Relaxed structures from a DFT study of amorphous W72Si18C10; melt-quenched

They can include metastable forms, forms that only their symmetry keeps from distorting, and reference structures, such as a clean host or a free molecule. Many lattices were held, and may come from another functional. Learned potentials proposed many of the starting structures, and made any amorphous part.

A cell of the glass (14 C, 25 Si and 101 W atoms), relaxed in PBEsol with its volume free:
140
Lattice="12.5983 0 0 0 12.5983 0 0 0 12.5983" pbc="T T T"
Si 9.25 2.761 0.193
W 0.782 10.793 0.19
W 6.657 3.166 0.432
Si 3.173 12.152 0.36
W 8.738 5.258 0.577
W 6.795 8.22 0.705
W 0.548 3.335 0.831
W 5.777 0.346 1.044
W 9.387 8.611 1
W 11.95 8.492 1.122
W 11.174 1.351 1.314
W 3.352 1.945 1.421
W 1.918 8.146 1.406
W 11.126 11.304 1.52
W 5.43 10.436 1.582
W 8.18 11.005 1.589
W 10.857 4.126 1.726
W 6.005 5.829 1.654
W 8.043 1.175 1.83
W 0.572 5.886 1.828
Si 3.289 5.935 1.761
W 1.162 0.202 2.097
Si 4.694 3.81 2.191
W 2.905 10.432 2.182
C 1.488 2.226 2.464
W 10.582 6.57 2.503
Si 8.144 6.851 2.452
Si 0.438 10.177 2.829
W 4.503 7.871 2.862
Si 4.167 12.496 2.913
W 7.534 3.934 2.982
W 2.151 4.079 3.041
Si 9.837 2.298 3.093
W 10.272 9.537 3.315
W 7.31 9.081 3.369
W 5.718 1.93 3.463
C 8.484 10.729 3.67
W 12.441 2.522 3.756
W 12.486 7.812 3.872
W 6.756 12.022 3.885
W 9.605 12.415 3.858
W 2.693 1.64 4.131
W 2.261 6.489 4.13
W 12.155 12.292 4.114
W 12.353 5.14 4.247
W 4.501 5.018 4.346
W 2.234 9.086 4.322
W 6.608 6.441 4.435
W 4.79 10.215 4.398
C 5.762 8.375 4.521
C 8.276 5.286 4.593
W 2.253 11.814 4.574
W 9.897 4.11 4.663
W 8.14 1.775 4.783
W 9.356 7.262 4.754
Si 4.604 12.545 5.336
Si 4.531 2.788 5.473
Si 10.579 1.492 5.616
Si 11.109 9.048 5.645
W 1.991 3.694 5.744
W 6.868 3.864 5.705
W 4.193 7.714 5.7
W 8.789 10.256 5.693
Si 0.763 10.418 5.993
W 0.536 1.284 6.06
W 7.015 8.331 6.272
W 11.59 3.73 6.5
Si 6.454 11.118 6.527
W 11.175 11.546 6.504
W 6.288 1.213 6.584
Si 0.806 5.622 6.552
W 1.386 8.02 6.578
W 8.699 5.55 6.762
W 11.294 6.74 6.818
W 3.42 10.266 6.786
W 8.764 0.072 6.985
W 3.178 1.289 6.951
W 5.821 5.916 7.001
W 9.069 2.858 7.43
W 3.148 5.821 7.409
W 9.391 8.428 7.467
C 3.105 8.137 7.667
C 2.747 3.501 7.812
W 1.326 12.091 7.841
W 4.837 3.466 7.896
W 12.112 9.329 7.961
W 11.269 1.119 8.114
W 5.113 8.28 8.168
C 3.425 12.054 8.177
W 0.693 3.351 8.325
C 9.732 6.441 8.311
Si 7.17 4.383 8.555
Si 7.513 9.385 8.847
W 9.718 10.686 8.821
Si 7.247 1.744 8.858
W 10.804 4.688 8.942
W 7.601 6.904 8.929
W 1.988 9.575 8.935
W 0.591 6.488 9.049
W 7.09 11.836 8.962
W 4.951 0.652 9.11
Si 4.663 10.644 9.053
C 10.118 2.58 9.307
W 2.849 2.069 9.562
W 5.095 5.888 9.645
Si 0.55 1.226 9.704
W 2.776 4.659 9.75
W 10.758 7.565 9.763
C 11.34 9.638 9.831
W 3.022 7.427 9.928
W 9.455 0.489 10.032
W 12.485 11.362 9.977
W 2.695 11.963 10.339
W 5.649 3.242 10.369
W 8.468 3.283 10.442
Si 0.225 4.431 10.635
W 5.875 8.555 10.616
Si 9.305 5.601 10.76
C 1.435 10.269 10.834
W 11.295 2.535 11.04
W 8.564 8.002 11.217
W 0.47 8.416 11.155
W 7.09 0.898 11.342
W 7.943 10.593 11.44
W 5.322 11.398 11.412
W 6.796 5.778 11.521
W 10.511 10.176 11.644
W 4.309 1.436 11.657
Si 11.468 0.044 11.808
Si 2.375 3.209 11.801
C 2.366 7.775 11.933
C 10.877 8.037 11.92
W 3.224 9.701 11.907
W 1.19 1.017 12.029
W 1.794 5.772 12.069
W 11.424 5.973 12.219
W 4.399 4.541 12.353
W 4.373 7.245 12.404
C 5.273 9.368 12.425
Si 9.226 12.56 12.561

A cell of the glass (14 C, 25 Si and 101 W atoms), relaxed in PBEsol with its volume free:
140
Lattice="12.6254 0 0 0 12.6254 0 0 0 12.6254" pbc="T T T"
W 4.324 3.156 0.12
C 9.856 11.146 0.123
W 1.011 6.315 0.194
W 3.956 5.837 0.346
Si 2.207 10.948 0.287
W 6.446 0.827 0.444
Si 10.945 6.129 0.436
Si 9.978 2.656 0.537
W 4.989 10.546 0.458
W 11.866 10.77 0.547
W 11.768 1.104 0.844
W 12.071 3.866 0.908
Si 4.777 8.079 0.906
W 9.125 0.326 1.212
C 4.629 1.41 1.22
C 0.87 2.274 1.387
W 8.235 6.021 1.485
Si 0.799 8.507 1.507
W 7.029 8.958 1.468
W 1.326 0.087 1.604
Si 5.948 4.656 1.576
C 8.897 8.151 1.646
W 7.983 3.184 1.671
W 1.908 4.241 1.704
W 10.913 8.125 2.031
W 9.326 10.286 1.982
W 2.895 1.972 2.217
Si 6.891 11.617 2.232
W 2.831 7.106 2.367
W 4.294 12.312 2.36
W 12.618 6.209 2.642
W 5.757 2.306 2.774
W 5.881 6.758 2.941
W 2.275 10.159 2.883
Si 12.254 9.952 3.024
W 10.344 2.295 3.057
W 10.188 5.158 3.069
W 4.755 9.305 3.092
W 11.522 12.324 3.121
W 4.134 4.413 3.29
Si 12.428 3.744 3.398
W 8.449 7.659 3.689
Si 7.632 4.888 3.756
W 9.028 12.488 3.896
Si 7.979 2.246 3.992
W 1.817 0.17 4.16
Si 1.905 5.423 4.231
W 1.186 7.906 4.314
W 7.395 10.261 4.347
W 10.117 10.161 4.448
Si 12.309 1.529 4.529
W 3.994 1.664 4.638
W 1.783 2.966 4.654
C 10.676 3.94 4.746
W 3.898 6.835 4.708
W 11.131 7.783 4.731
W 4.497 11.334 4.73
W 6.575 0.345 4.87
C 2.418 10.981 4.91
W 0.385 10.719 5.265
W 12.224 5.415 5.353
W 5.757 8.645 5.469
W 6.066 3.129 5.628
W 9.492 5.63 5.57
W 6.653 6.055 5.694
W 3.008 9.185 5.718
W 3.83 4.494 6.044
Si 8.978 1.369 6.083
W 8.681 8.3 6.229
W 11.014 12.481 6.272
C 7.311 9.738 6.498
W 11.079 2.912 6.581
W 8.555 11.483 6.641
Si 4.842 0.684 6.659
Si 0.538 8.676 6.723
W 0.733 0.996 6.781
Si 1.273 3.945 6.81
W 1.843 6.607 6.773
W 10.839 9.631 6.9
W 2.691 11.866 6.893
W 8.286 3.625 6.972
W 5.881 11.08 7.051
Si 10.816 7.129 7.28
W 4.403 7.153 7.307
C 4.611 9.279 7.345
W 2.934 2.099 7.405
W 7.04 1.016 7.735
W 0.312 10.994 7.969
W 12.339 5.326 8.124
W 5.971 5.365 8.138
W 8.547 6.121 8.057
W 5.271 2.879 8.167
W 6.646 8.401 8.154
W 2.582 9.105 8.356
W 9.362 1.195 8.706
W 3.08 4.841 8.652
C 2.875 6.994 8.679
Si 9.091 8.818 8.816
C 2.273 11.051 8.937
W 10.338 11.213 8.899
W 11.862 0.779 8.978
W 10.41 3.846 8.995
W 4.549 0.085 9.076
W 0.755 2.958 9.149
Si 5.129 10.129 9.147
Si 11.797 8.913 9.226
W 1.809 0.346 9.537
W 7.686 3.619 9.512
W 7.72 11.313 9.487
C 1.106 5.01 9.635
C 8.993 5.275 9.875
Si 7.075 6.671 10.047
W 10.538 6.771 9.973
W 1.259 7.129 9.978
W 3.434 2.436 10.136
W 4.314 7.201 10.268
W 5.9 1.786 10.609
W 5.162 4.671 10.552
W 0.765 10.238 10.602
W 3.407 10.732 10.725
W 11.285 2.42 11.036
W 12.163 4.96 11.016
W 6.569 9.004 11.039
W 9.926 9.73 11.061
Si 5.796 11.91 11.11
W 10.265 12.519 11.222
W 2.28 4.535 11.294
W 8.452 1.725 11.408
C 2.653 6.645 11.484
C 4.531 9.045 11.486
Si 0.188 12.619 11.451
W 9.325 4.657 11.778
W 12.006 8.232 11.843
W 1.518 2.149 12.036
Si 6.916 3.698 12.045
W 3.617 0.434 12.175
W 8.993 7.688 12.239
W 2.624 8.565 12.285
W 7.769 11.027 12.332
W 6.432 6.567 12.393

A cell of the glass (14 C, 25 Si and 101 W atoms), relaxed in PBEsol with its volume free:
140
Lattice="12.6099 0 0 0 12.6099 0 0 0 12.6099" pbc="T T T"
W 12.482 0.982 0.123
Si 3.586 8.564 0.127
W 1.499 6.828 0.155
Si 7.818 8.572 0.17
W 2.634 2.203 0.341
W 5.4 3.767 0.364
Si 12.051 8.434 0.37
W 9.908 9.7 0.358
W 9.957 1.857 0.525
W 7.209 11.168 0.549
W 4.287 10.753 0.928
W 8.342 4.273 1.03
Si 11.801 5.852 0.972
Si 2.001 12.369 1.003
W 1.588 9.826 1.11
W 4.856 0.753 1.202
W 3.884 6.185 1.172
W 10.231 12.003 1.422
C 8.238 2.217 1.631
W 1.522 4.641 1.646
W 11.82 3.462 1.662
Si 8.038 6.714 1.72
W 5.918 8.449 1.772
W 7.646 0.339 2.414
W 6.527 2.979 2.543
W 3.775 3.315 2.523
W 0.659 7.534 2.522
W 10.362 7.361 2.557
W 11.388 9.712 2.619
W 0.142 11.867 2.614
C 3.364 1.251 2.726
Si 11.412 1.313 2.74
W 1.273 1.786 2.728
W 5.871 5.635 2.723
W 3.385 8.611 2.693
W 8.414 10.092 2.744
W 5.696 11.078 3.146
W 3.099 11.787 3.249
Si 10.558 4.827 3.265
W 9.316 2.394 3.499
W 8.209 5.045 3.604
W 3.055 5.76 3.643
C 6.554 9.244 3.602
W 5.293 1.071 3.867
W 1.279 9.856 3.861
W 7.829 7.67 4.01
W 10.005 12.251 4.092
W 0.037 5.688 4.32
Si 1.761 3.703 4.445
W 5.12 7.85 4.54
C 4.926 5.784 4.61
C 8.501 11.053 4.72
W 11.698 3.125 4.808
Si 12.087 8.203 4.885
W 9.787 9.305 4.922
Si 3.623 9.822 4.928
W 2.963 1.402 4.99
W 7.118 2.85 5.023
W 4.677 3.765 4.95
W 2.055 7.615 4.954
W 0.187 0.871 5.06
W 7.414 0.204 5.31
W 10.025 6.614 5.301
W 11.942 10.937 5.285
W 6.859 10.073 5.513
Si 1.97 11.652 5.624
W 6.803 5.762 5.721
W 9.162 4.113 6.009
W 4.672 11.848 5.952
W 10.117 1.33 6.328
C 1.521 1.811 6.414
W 3.981 6.252 6.549
W 1.264 5.361 6.59
C 5.817 7.398 6.577
W 1.305 9.35 6.697
W 5.281 1.559 6.814
C 10.893 3.242 6.755
W 9.155 11.14 6.836
W 2.851 3.311 6.949
C 8.812 6.079 6.878
C 1.949 7.27 7.039
W 7.835 8.023 6.992
W 4.904 9.158 7.134
W 11.496 5.2 7.223
Si 7.835 2.261 7.261
Si 0.042 12.127 7.443
W 5.563 4.09 7.502
W 11.458 9.585 7.547
W 12.567 2.362 7.608
Si 6.865 12.094 7.703
W 2.44 0.578 7.852
Si 3.106 10.76 7.886
W 10.233 7.263 8.204
C 11.289 0.784 8.254
W 7.889 5.158 8.459
W 0.253 7.455 8.497
W 5.688 6.856 8.629
W 9.149 0.594 8.709
W 9.84 3.301 8.657
W 2.938 8.123 8.662
Si 9.23 9.495 8.727
Si 4.133 2.428 8.929
W 3.266 5.065 8.875
W 6.699 9.784 8.915
W 4.793 12.44 9.102
W 1.006 10.484 9.28
W 11.076 11.538 9.315
W 6.766 2.303 9.453
W 0.125 4.361 9.54
C 4.943 8.574 9.524
Si 10.088 5.5 9.851
W 1.803 2.276 10.006
W 11.464 1.805 10.248
W 5.445 4.54 10.226
C 6.922 5.997 10.218
W 8.192 7.628 10.244
Si 0.544 0.088 10.287
Si 1.666 6.35 10.272
W 3.745 10.175 10.311
W 7.239 12.392 10.348
W 11.14 9.117 10.472
Si 8.954 2.008 10.801
W 4.017 7.091 10.902
Si 8.309 10.171 10.93
W 8.048 4.356 11.093
W 11.945 6.67 11.071
W 1.37 8.799 11.054
W 4.659 1.848 11.227
W 2.727 12.401 11.3
W 5.848 9.166 11.488
W 9.679 12.225 11.477
W 2.847 4.469 11.571
Si 5.233 11.929 11.628
W 10.674 4.07 11.802
Si 0.517 3.433 11.992
C 4.658 5.438 11.993
W 12.399 10.975 12.201
W 6.537 6.36 12.324
W 9.659 6.755 12.349
W 7.115 1.547 12.52
